Simulation summary

Sn7Zn8Cu16CS32 in Cm, no. 8 was studied in r²SCANh, where its theoretical band gap equals 1.25 eV.
Within DD-RSH-CAM with spin-orbit coupling, Cd2MgTe3 in Cc, no. 9 is found to have a theoretical band gap of 2.35 eV.